First-principles data

According to r2SCAN on PBEsol geometries, randomly placed Sb atoms on Al sites in NiAl (Pm-3m) (11.8 per 100 lattice sites, or 24% of the Al sites) (remark: a cell changed shape, which a film might not allow) has a rough proportion of the projected density of states (PDOS) at the Fermi energy due to nickel of 85 %, a rough proportion of the projected density of states (PDOS) at the Fermi energy due to aluminum of 7 % and a rough proportion of the projected density of states (PDOS) at the Fermi energy due to antimony of 8 %. According to r2SCAN on PBEsol geometries, randomly placed Ag atoms on Al sites in Al3Sc (Pm-3m) (12.0 per 100 lattice sites, or 16% of the Al sites) has a rough proportion of the projected density of states (PDOS) at the Fermi energy due to scandium of 65 %, a rough proportion of the projected density of states (PDOS) at the Fermi energy due to aluminum of 22 % and a rough proportion of the projected density of states (PDOS) at the Fermi energy due to silver of 14 %. At the r2SCAN on PBEsol geometries level, Rh$_{65}$Ti$_{35}$ with an amorphous structure (melt-quenched) (remark: one sample is partly crystalline; a learned potential made the glass) shows an approx. PDOS_Rh(E$_F$)/ΣPDOS(E$_F$) of 72 % and an approx. PDOS_Ti(E$_F$)/ΣPDOS(E$_F$) of 28 %. At the r2SCAN on PBEsol geometries level, a random distribution of Hf on the Al sublattice of Al (Fm$\bar{3}$m, cubic) (2.9 per 100 lattice sites) shows a rough proportion of the projected density of states (PDOS) at the Fermi energy due to aluminum of 81 % and a rough proportion of the projected density of states (PDOS) at the Fermi energy due to hafnium of 19 %. At the r2SCAN on PBEsol geometries level, a random distribution of Sn on the Ir sublattice of Ir (Fm$\bar{3}$m, cubic) (12.0 per 100 lattice sites) shows a rough proportion of the projected density of states (PDOS) at the Fermi energy due to iridium of 98 % and a rough proportion of the projected density of states (PDOS) at the Fermi energy due to tin of 2 %. According to r2SCAN on PBEsol geometries, a random distribution of Ti on the Ni sublattice of NiSi (Pnma, orthorhombic) (6.2 per 100 lattice sites, or 12% of the Ni sites) (remark: a cell changed shape, which a film might not allow) has a rough proportion of the projected density of states (PDOS) at the Fermi energy due to nickel of 62 %, a rough proportion of the projected density of states (PDOS) at the Fermi energy due to silicon of 16 % and a rough proportion of the projected density of states (PDOS) at the Fermi energy due to titanium of 22 %. According to r2SCAN on PBEsol geometries, a random distribution of F on the N sublattice of TiN (Fm$\bar{3}$m, cubic) (12.0 per 100 lattice sites, or 24% of the N sites) has a rough proportion of the projected density of states (PDOS) at the Fermi energy due to titanium of 93 %, a rough proportion of the projected density of states (PDOS) at the Fermi energy due to nitrogen of 5 % and a rough proportion of the projected density of states (PDOS) at the Fermi energy due to fluorine of 2 %. According to r2SCAN on PBEsol geometries, a random distribution of Nb on the Cu sublattice of Cu (Fm$\bar{3}$m, cubic) (5.8 per 100 lattice sites) has a rough proportion of the projected density of states (PDOS) at the Fermi energy due to copper of 75 % and a rough proportion of the projected density of states (PDOS) at the Fermi energy due to niobium of 25 %. According to r2SCAN on PBEsol geometries, anti-site disordering in Al$_3$Cu$_2$ (P$\bar{3}$m1, trigonal) (long-range order parameter 0.75, where 1 is ordered and 0 random) (remark: a cell changed shape, which a film might not allow) has a rough proportion of the projected density of states (PDOS) at the Fermi energy due to aluminum of 38 % and a rough proportion of the projected density of states (PDOS) at the Fermi energy due to copper of 62 %. At the r2SCAN on PBEsol geometries level, Rh$_{50}$Ti$_{50}$ with an amorphous structure (melt-quenched) (remark: a learned potential made the glass) shows an approx. PDOS_Rh(E$_F$)/ΣPDOS(E$_F$) of 38 % and an approx. PDOS_Ti(E$_F$)/ΣPDOS(E$_F$) of 62 %. According to r2SCAN on PBEsol geometries, Rh$_{35}$Ta$_{65}$ with an amorphous structure (melt-quenched) (remark: a learned potential made the glass) has an approx. PDOS_Rh(E$_F$)/ΣPDOS(E$_F$) of 29 % and an approx. PDOS_Ta(E$_F$)/ΣPDOS(E$_F$) of 71 %.